First-principles data

amorphous phase of In-Ga-Zn-O with 5:1:3 cation stoichiometry, O atom (bonded to 2 In, 1 Ga and 1 Zn at 1.92 to 2.20 Å), pristine, quenched model 6 | HSE06 on r²SCAN geometries (remark: such values missed their lab check; a learned potential made the glass) | nuclear quadrupole coupling constant C_Q of ¹⁷O: -1.75 MHz
cubic AlSc (Pm-3m), vacancy-mediated migration of nickel, on the Sc sublattice, in a pair with one Sc vacancy | r2SCAN (remark: not checked against measurements; the whole cell distorts, so it may depend on the cell's size; may not be converged with the cell's size) | E_b(solute–vacancy), with E_b > 0 for attraction: 0.10 eV
additional Cl atom in a-TiSi, one model cell, minimum-energy site, neighbouring Ti atoms at 2.40, 2.43, 2.44, 2.51 and 2.70 Å | r2SCAN (remark: a most stable site has a host atom moved to another place, and a lower one may have been missed; a learned potential made the glass) | net Bader charge of the chlorine atom: -0.90 e | approximate partial atomic volume of chlorine: 17.4 Å³ | Δr_max over all host atoms (found for Si): 1.95 angstrom
N2 adsorbed on the Si-terminated (112) surface of tetragonal WSi2 precovered with Si at 14.5 nm⁻², 1.24 nm² surface supercell | RPBE//rev-vdW-DF2 (remark: the same calculation in rev-vdW-DF2 missed its lab check on clean surfaces; the surface itself rearranges; the layer rearranges into a lower form than its reference; an adsorbed state may be short-lived; the search may have missed a lower arrangement of the layer) | adsorption energy E_ads (negative = bound): -0.16 eV | shift in adsorption energy vs. the clean surface (positive if weaker): -0.22 eV
gas-phase abstraction Ni(EtCp)2 + F → Ni(cyclo[C(CHCH3)CHCHCHCH])(EtCp) + HF | ωB97M-V//ωB97X-D3(BJ) | ratio of the Eckart tunneling-corrected to the uncorrected rate constant for the highest TS at 100 °C: 1 | ratio of the Eckart tunneling-corrected to the uncorrected rate constant for the highest TS at 200 °C: 1 | ratio of the Eckart tunneling-corrected to the uncorrected rate constant for the highest TS at 300 °C: 1 | ratio of the Eckart tunneling-corrected to the uncorrected rate constant for the highest TS at 400 °C: 1
a-GaZnO (Ga:Zn = 5:1), Ga atom (bonded to 4 O; 3.88 Å from the defect) at an O vacancy (charge +2; the missing O was bonded to 3 Ga; nearest metals Ga at 2.2 Å, Ga at 2.4 Å, Ga at 2.5 Å, Ga at 2.5 Å and Ga at 2.8 Å) | r2SCAN (remark: not checked against measurements; a learned potential made the glass; includes a lasting rearrangement of the glass; without the cell's charged background, about 0.2 eV higher per unit of positive charge; with the core hole its sign may differ) | initial-state gallium 1s core-electron binding energy minus its mean value in the film without defects: -0.30 eV | Ga 1s BE shift (initial state only, same atom, defective minus pristine): -0.67 eV
oxidative addition reaction W(CO)5 + CH3OH → WH(CH3O)(CO)5 in the gas phase | PBE0-D3(BJ)//ωB97X-D3(BJ) (remark: the same calculation in ωB97M-V missed its lab check on transition metals' reaction enthalpies; the path may end in a higher isomer of the product) | enthalpy of reaction at 298 K: -13.2 kJ/mol
hydroxylated α-quartz SiO2(10-10) with 7.6 vicinal silanol groups per nm², C atom (bonded to 3 H and Al; C-Al 1.95 Å) of intact adsorbed AlMe2Cl, θ = 0.76 nm⁻² | r²SCAN on r²SCAN+rVV10 geometries | ground-state Bader charge of C: -0.73 e | atoms-in-molecules (AIM) charge on C with the core vacancy present and its charge counted: -1.38 e | ΔN_Bader of the adsorbate (core-hole state minus ground state, overestimates charge transfer): 0.07
gaseous Os(C20H28) (C20H28 has SMILES CC(C)(C)C([c-]1cccc1)C([c-]1cccc1)C(C)(C)C), from the crystal with space group Pbca, 8 formula units per primitive cell, hypothetical packing copied from the Ru analogue | rev-vdW-DF2 | electric dipole moment: 1.48 D | average Os–C bond length: 2.181 angstrom
cubic GaAs, Zn_Ga–Ga_As, global-minimum configuration found for each charge state | HSE06 | Ω_rel for q = -1 with E_F at the valence-band maximum: 7.8 Å³ | defect relaxation volume in charge state -1 at E_F = E_CBM: -11.0 Å³ | ∂E^f/∂ε_biax, (001) plane, tensile ε > 0, q = -1, E_F = VBM: -40 meV/% | strain sensitivity of the defect formation energy under [110] uniaxial tensile stress, signed minimum over orientations (q = -1, Fermi level at VBM): -50 meV/% | max. dE_f/dε over orientations (uniaxial stress ∥ [110], tensile ε > 0, q = -1, E_F = E_VBM): 11 meV/%
amorphous phase of In-Ga-Zn-O with 2:1:2 cation stoichiometry, In atom (bonded to 6 O; 3.92 Å from the defect) at an O vacancy (charge 0; the missing O was bonded to 2 In and 2 Ga; nearest metals In at 1.9 Å, Ga at 2.1 Å, Ga at 2.2 Å, In at 2.4 Å and Zn at 2.9 Å) | r2SCAN (remark: such values missed their lab check, which had only other elements; a learned potential made the glass; it may ionize in a larger cell) | ¹¹⁵In quadrupolar coupling constant C_Q: 110 MHz | asymmetry parameter η of the electric field gradient tensor: 0.57
orthorhombic ReAl6 (Cmcm), 0.2 atomic percent excess aluminum | r²SCAN + dilute-defect thermodynamics (remark: this method missed its lab check on diffusion in compounds; a lower path may exist) | E_a,eff for Re_i-mediated diffusion along [001] at 300 °C (formation + migration): 5.48 eV